First-principles data

| compound | case | method | remark | result |
|---|---|---|---|---|
| free-standing (001) slab of polar orthorhombic (Pca21) Hf0.5Zr0.5O2 with 2 cation layers | polar axis: c, ordering: alternate Hf and Zr planes, adsorbates per 26 Å²: 1 OH⁻ on positive face, 1 H⁺ on negative face | r2SCAN+rVV10 | not checked against measurements; it may have no barrier to the lower form; only metastable | average M–O_2c bond length on the positive polar face 1.98 Å; ⟨q_Bader⟩ of O_2c at the positive polar surface -1.27 e; average M–O_4c bond length on the positive polar face 2.17 Å; ⟨q_Bader⟩ of O_4c at the positive polar surface -1.35 e; average M–OH distance for OH bridging 2 metal centers on the P+ side 2.25 Å; mean q_Bader of OH bound to 2 cations (P+ surface) -0.70 e |
| free-standing (010) slab of polar orthorhombic (Pca21) ZrO2 with 6 cation layers | pristine surfaces, 1×2 in-plane supercell, bulk polarization along c | r2SCAN+rVV10 | not checked against measurements | ⟨dM–O⟩ for μ_2-O at the higher-E_vac surface 1.97 Å; mean QTAIM charge of O coordinated by 2 cations at the surface with the higher vacuum level -1.23 e; ⟨dM–O⟩ for μ_3-O at the higher-E_vac surface 2.13 Å; mean QTAIM charge of O coordinated by 3 cations at the surface with the higher vacuum level -1.36 e; ⟨dM–O⟩ for μ_4-O at the higher-E_vac surface 2.26 Å; mean QTAIM charge of O coordinated by 4 cations at the surface with the higher vacuum level -1.38 e |